{"formula": "α-cristobalite SiO2(101) with a single-silanol density of 4.9 nm⁻²", "case": "band of the rock of CH3 bonded to Si (mixed with the antisymmetric Si-C stretch of CH3 bonded to Si; the 2nd highest in wavenumber of 3 such; 2 modes per cell) at the reacting site before the step O-SiMe3* + SiH(NMe2)3 → O-SiH(NMe2)2* + SiMe3(NMe2) (earlier: SiMe3(NMe2) binds at O-H and loses NMe2 as HNMe2), lateral cell size 1.6 nm²", "xc": "r2SCAN+rVV10", "proportion of the band due to the named motion [%]": 58}